Simulation summary

ZrGe2O6 (P-31m), +6.75% shear strain between [11-20] and [0001] | PBEsol (remark: without LO-TO splitting) | highest phonon wavenumber at q = 0 (without LO–TO splitting): 778 cm⁻¹
BSe (R-3m), +1.6% biaxial strain in the (0001) plane | PET-MAD-S 1.6+D3(BJ) (machine-learned potential) | lowest zone-center optical phonon frequency (negative if imaginary): 129.7 cm⁻¹ | direction-averaged lattice contribution to the thermal conductivity at 300 K: 55.62 W/m-K | κ_lat ⊥ c at 300 K: 81.64 W/m-K | c-axis lattice thermal conductivity at 300 K: 3.591 W/m-K | isotropic average of the lattice thermal conductivity tensor at 300 K in the absence of isotopic disorder: 110.4 W/m-K
ordered Sn0.5Ge0.5S (Cm) | PBEsol | polycrystalline shear modulus in the Voigt-Reuss-Hill approximation: 29.86 GPa | E_VRH: 74.53 GPa | Hill-averaged Poisson ratio: 0.248 | aggregate compressional wave velocity V_P: 4.247 km s⁻¹ | speed of sound (shear waves, polycrystal): 2.458 km s⁻¹ | elastic-constant Debye temperature T_D: 292.3 K
LiMgInO3 (Imm2) | PBEsol | conduction-band effective mass: 0.30 m_0
Zn3CoN (P4/mmm) | r2SCAN | theoretical density: 7.180 g/cm3 | mean nearest-neighbour distance: 2.105 Å | mean Co–neighbor distance (2 nearest neighbors): 1.815 Å | mean Zn–neighbor distance (2 nearest neighbors): 2.298 Å
V2NSb (P63/mmc) | r2SCAN | atomic volume: 13.5 Å^3/atom
BaSr3Pt4Ni4 (Pmm2) | LDA (remark: doubtful: it includes the strain energy of another functional's geometry) | SrPtNi–BaPtNi mixing energy (Imma endmembers as reference): 6.513 meV atom⁻¹
BaCdPt2Al (I-4m2) | HSE06 | ΔE_f: -0.74 eV atom⁻¹